Calculated properties

F_O defect in a-Ga-Zn-O (Ga/Zn = 2/1), in place of an O atom that had two Ga neighbors at 1.81 and 1.88 Å and one Zn neighbor at 1.99 Å by DD-PBE0 (remark: a learned potential made the glass; not checked against measurements; one site in one model) => reaction energy of filling the O vacancy (negative if favourable) (from ½F2, charge 0 when empty and +1 when filled, Fermi level at the conduction band minimum) -3.11 eV, reaction energy of filling the O vacancy (negative if favourable) (from ½F2, charge +2 when empty and +1 when filled, Fermi level at the conduction band minimum) -4.36 eV
a shorted capacitor of tetragonal (P4mm) PbTiO3 (001) between MoO2-ended SrMoO3(001) electrodes, 17 cation planes thick, ending in PbO, cubic perovskite SrMoO3 strained to fit the film, abrupt single-domain model, planes counted from the interface that the polarization points away from by r2SCAN+rVV10 (remark: not checked against measurements) => density of states at the Fermi level in cation plane 7 0.0013 per eV per cation, density of states at the Fermi level in cation plane 8 0.14 per eV per cation, density of states at the Fermi level in cation plane 9 0.0033 per eV per cation, density of states at the Fermi level in cation plane 10 0.37 per eV per cation, density of states at the Fermi level in cation plane 11 0.0055 per eV per cation, density of states at the Fermi level in cation plane 12 0.62 per eV per cation
amorphous GaZnO_x (Ga/Zn = 1/5), Zn atom (bonded to 4 O and 1 H; to 4 O without the defect; 2.01 Å from the defect) at interstitial H (charge -1; as H on metal; nearest metals Zn at 1.7 Å, Zn at 2.0 Å, Zn at 2.2 Å, Zn at 3.0 Å and Ga at 3.2 Å) by LAK on r2SCAN geometries (remark: such values missed their lab check; a learned potential made the glass; usually not the lowest form at this charge) => quadrupole coupling C_Q of ⁶⁷Zn -25.7 MHz
gaseous CuCp(CO)⁻, doublet, anion of: carbonyl(cyclopentadienyl)copper by ωB97X-D3(BJ) (remark: the ion is at best metastable) => zero-point energy 2.393 eV
seventh transition state in the aqueous cleavage of the Si-N bond of Si(NH2)3-NHSi(OH)3 (a cluster model of silicon nitride) by water (helped by H3PO4), 3 further explicit waters, etchant at 1 mol/L, associative path; at this point: H transfer by ωB97M-V/SMD//B3LYP-D4 => Si-N Wiberg bond order (bond to the leaving group) 0.79, intrinsic atomic orbital charge on the central Si 1.76 e, intrinsic atomic orbital charge on the leaving N -1.20 e
trigonal Ta₂C [P3̄m1], Ni diffusion by exchange with a vacancy, replacing tantalum, paired with a vacancy on the Ta sublattice, rich limits from elemental solids or vacancy formation energy falling to zero, secondary compounds ignored by RPBE on r2SCAN geometries (remark: the same calculation in r2SCAN missed its lab check; diffusion in real samples may be far faster) => activation energy of diffusion with equilibrium vacancies (Ta-rich) 7.51 eV, activation energy of diffusion with equilibrium vacancies (C-rich) 6.52 eV
gas-phase dissociative electron attachment e⁻ + MoCp(OH) → Mo(OH)⁻ + Cp by B2GP-PLYP-D3(BJ)//ωB97X-D3(BJ) (remark: not checked against measurements) => thermochemical threshold energy at 0 K 3.72 eV
β-Si3N4(0001) with 6.0 OH and 6.0 NH per nm², carrying the product of O-H* + Ru(EtCp)2 → O-Ru(EtCp)* + EtCpH, reaction Ru(EtCp)* + H2 → RuH* + EtCpH, 1.50 nm² surface unit cell by optB88-vdW//r2SCAN+rVV10 (remark: not checked against measurements; a structure isn't fully relaxed; the slab has a lower form) => reaction energy (from the separated reactants to the separated products) 3.59 eV, desorption energy of the gaseous product 3.42 eV
4H-SiC, N dopant on a C site neighboring a P dopant on a C site, 4H phase, 0 charge state, occupying two C sites, one coordinated by 4 Si at 1.89 Å and the other by 4 Si at 1.88–1.90 Å by r2SCAN (remark: such values missed their lab check) => initial-state C 1s binding-energy shift from the perfect crystal (one atom 5.6 Å from the defect's centre) -0.21 eV
missing oxygen atom in amorphous In-Zn oxide with an In-to-Zn atomic ratio of 5:1 by DD-PBE0 (remark: a learned potential made the glass; not checked against measurements) => standard deviation over samples of the long-range migration barrier from the deepest site (charge +2) 0.20 eV
amorphous 2:1:1 indium-gallium-zinc oxide, O atom (bonded to 4 In at 2.07 to 2.29 Å), pristine, quenched model 5 by r2SCAN (remark: such values missed their lab check; a learned potential made the glass; the sign means little, as η is near 1) => quadrupole coupling C_Q of ¹⁷O -1.66 MHz, field-gradient asymmetry η 0.94
amorphous In-Ga-Zn oxide (In:Ga:Zn = 10:1:1), O atom (neighbours Zn at 1.98 Å (which has 5 O), In at 2.19 Å (5 O), In at 2.24 Å (6 O), In at 2.37 Å (6 O); 2.38 Å from the defect) at an O vacancy (charge +2; the missing O was bonded to 2 In and 1 Zn; nearest metals In at 2.1 Å, Zn at 2.2 Å, In at 2.6 Å, In at 3.3 Å and In at 3.4 Å) by HSE06 on r2SCAN geometries (remark: such values missed their lab check; a learned potential made the glass) => quadrupole coupling C_Q of ¹⁷O 3.82 MHz, field-gradient asymmetry η 0.82
wz-Al₀.₆₇Sc₀.₃₃N:Zn,Si with 8.33% Zn and 8.33% Si as percentages of all cation sites, zero external stress, random alloy modelled by one Al₂₄Sc₁₆Si₄Zn₄N₄₈ SQS, no domain walls by LDA (remark: the same calculation in r2SCAN+rVV10 missed its lab check) => piezoelectric constant d33 34.1 pm/V, piezoelectric constant d31 -12.2 pm/V, piezoelectric constant d15 -3.2 pm/V, piezoelectric constant d33,f of a clamped film (along c) 15.75 pm/V
a-HfO₂ with an OH site density of 6.7 sites/nm², reaction O-H* + Hf(OtBu)4 → O-Hf(OtBu)3* + tBuOH (Hf(OtBu)4 = tetrakis(tert-butoxo)hafnium) at a full inhibitor layer of bis(dimethylamino)dimethylsilane (bound by SiMe2(NMe2)2 + H* → SiC4H12N* + C2H7N; 1.7 per nm²), less one molecule per cell,, 1.19 nm² supercell, gas pressure 10 Pa by transition-state theory on r2SCAN+rVV10 (remark: not checked against measurements; crowded by its periodic images; one patch of a glass that a learned potential made; with estimated vibrations) => Arrhenius activation energy of the reaction from the adsorbed state (250 °C) 0.25 eV, log10 of the prefactor of the reaction from the adsorbed state in s⁻¹ (250 °C) 9.5, log10 of the rate constant of the reaction from the adsorbed state in s⁻¹ (250 °C) 7.0
Si(001)-(2×1) with SB steps lacking rebonded edge atoms and H passivation away from the reaction site, reaction SiH3Cl(g) → SiH2Cl* + H* (dissociative adsorption) at two neighbouring atoms of a step's edge (bare Si and bare Si), surface cell area 4.73 nm² by rev-vdW-DF2//r2SCAN+rVV10 (remark: not checked against measurements) => adsorption energy before reaction (negative if bound) -0.30 eV, reaction energy (from the separated reactants to the product) -2.38 eV
a single Mo adatom on two layers of pseudomorphic Rh on Ru(0001) by r2SCAN+rVV10 (remark: this method missed its lab check on metal adatoms; the slab's magnetism may be an artefact; the added element's arrangement is assumed) => adsorption energy from the free atom (negative if bound) -4.971 eV